formula  space group  case  theory  remark  result  experimental value
Hf2ZrS6  R-3, no. 148  +2% isotropic strain within the (0001) plane  PBE+D3(BJ)  -  softest optical mode frequency at q = 0 (negative if unstable) 55.39 1/cm  -
In2AlSb3  I-4m2  +1% biaxial strain in the (001) plane  DFT-r2SCAN  -  softest optical mode frequency at q = 0 (negative if unstable) 42.54 1/cm  -
ScGaAl2N4  Cm, no. 8  -  DFT-PBEsol  -  softest optical mode frequency at q = 0 (negative if unstable) 171.9 1/cm  -
Al2PN  P-4m2, no. 115  -  DFT-r2SCAN  -  softest optical mode frequency at q = 0 (negative if unstable) 225.9 1/cm  -
L12 Pt3Ag  Pm-3m  +1.5% biaxial strain in the (110) plane  DFT-PBEsol  -  softest optical mode frequency at q = 0 (negative if unstable) 117.6 1/cm  -
MnVSb2  P-3m1  -  SevenNet-0 (machine-learned potential)  -  softest optical mode frequency at q = 0 (negative if unstable) 105.5 1/cm  -
HfRh3  Pm-3m  -  rev-vdW-DF2  -  softest optical mode frequency at q = 0 (negative if unstable) 130.9 1/cm  -
MgSiNSb  P3m1  -2% uniaxial strain along [0001]  RPBE  -  softest optical mode frequency at q = 0 (negative if unstable) 116.2 1/cm  -
Ga4PAs2Sb  R3m, no. 160  -  GFN1-xTB (tight binding)  -  softest optical mode frequency at q = 0 (negative if unstable) 27.87 1/cm  -
Mn2NiAu  P4/mmm, no. 123  -  PET-OMat-S (machine-learned potential)  -  softest optical mode frequency at q = 0 (negative if unstable) 92.78 1/cm  -
In2CTe  R3m, no. 160  -2% isotropic strain within the (0001) plane  MACE-MPA-0 (machine-learned potential)  -  softest optical mode frequency at q = 0 (negative if unstable) 46.45 1/cm  -
nickel(II) oxide  -  2D form  DFT-PBEsol  -  softest optical mode frequency at q = 0 (negative if unstable) 49.97 1/cm  -
CuPt-ordered Ga2PAs  R3m, no. 160  -0.75% isotropic strain within the (11-20) plane  GFN1-xTB (tight binding)  -  softest optical mode frequency at q = 0 (negative if unstable) 57.40 1/cm  -
TiSiN2O  Cc  -  DFT-PBEsol  -  softest optical mode frequency at q = 0 (negative if unstable) 142.9 1/cm  -
In3P2Sb  Imm2, no. 44  -  BLYP  -  softest optical mode frequency at q = 0 (negative if unstable) 50.60 1/cm  -
chromium(VI) oxide  Ama2, no. 40  ε_[001] = -0.75%, uniaxial  PBE+D3(BJ)  -  softest optical mode frequency at q = 0 (negative if unstable) 75.55 1/cm; ε_∞ (isotropic average) 4.193; static refractive index n(0) averaged over directions 2.048  CrO3 (Ama2): refractive index = 1.874 (film, at 564 nm)
Sn2Ge2Se3Te  P4/mmm, no. 123  -  DFT (LDA)  -  softest optical mode frequency at q = 0 (negative if unstable) -108.1 1/cm  -
MoNb6N7  R-3m, no. 166  -  PET-OMat-S (machine-learned potential)  -  softest optical mode frequency at q = 0 (negative if unstable) -124.4 1/cm  -
HZO  I-4m2, no. 119  shear strain of +4.5% between the [110] and [001] directions  DFT-r2SCAN  -  softest optical mode frequency at q = 0 (negative if unstable) 131.1 1/cm; ε_∞ (isotropic average) 4.002; static refractive index n(0) averaged over directions 2.001  -
MgGeO2  P4mm  -  DFT (LDA)  doubtful  softest optical mode frequency at q = 0 (negative if unstable) 123.0 1/cm  -
In3GaN3As  P3m1, no. 156  +1% isotropic strain within the (11-20) plane  GFN1-xTB (tight binding)  -  softest optical mode frequency at q = 0 (negative if unstable) 24.30 1/cm  -
LiSbTe2  P-3m1, no. 164  ε_[0001] = -2%, uniaxial  MACE-MPA-0 (machine-learned potential)  -  softest optical mode frequency at q = 0 (negative if unstable) 65.22 1/cm  -
L12 MnPt3  Pm-3m  at 6 GPa  DFT-r2SCAN  -  softest optical mode frequency at q = 0 (negative if unstable) 126.3 1/cm  -
Pb4C3Ge  Amm2, no. 38  -  MACE-MPA-0 (machine-learned potential)  -  softest optical mode frequency at q = 0 (negative if unstable) 48.50 1/cm  -
PbSrZr2O6  Amm2, no. 38  -  MACE-MPA-0 (machine-learned potential)  -  softest optical mode frequency at q = 0 (negative if unstable) -48.67 1/cm  -
tetragonal perovskite PTO  -  -  vdW-DF  doubtful: it relaxed to a cell whose proportions differ from the given one's by over 8%  softest optical mode frequency at q = 0 (negative if unstable) 102.2 1/cm  -
CoPtNi2  P2/m, no. 10  -  EAM (force field)  -  softest optical mode frequency at q = 0 (negative if unstable) 98.55 1/cm  -
Sn3S5Se  P3m1, no. 156  -  PET-OMat-S+D3(BJ) (machine-learned potential)  -  softest optical mode frequency at q = 0 (negative if unstable) 19.58 1/cm  -
Ga3PAs2  Imm2, no. 44  -  PET-OMAD-S (machine-learned potential)  -  softest optical mode frequency at q = 0 (negative if unstable) 71.23 1/cm  -
RuCu2Al  P4/mmm, no. 123  -  MACE-MPA-0 (machine-learned potential)  -  softest optical mode frequency at q = 0 (negative if unstable) 150.2 1/cm  -
Ta5VN6  Cm, no. 8  -  PET-OMAD-S (machine-learned potential)  -  softest optical mode frequency at q = 0 (negative if unstable) 153.5 1/cm  -
AgCuSe  P4/nmm  -  PET-OMAD-S (machine-learned potential)  -  softest optical mode frequency at q = 0 (negative if unstable) 46.11 1/cm  -